Task: estimate the DFT-r2SCAN result for trirutile VTa2O6.
Answer: calculated Kane energy at the minimum direct band gap 0.00 eV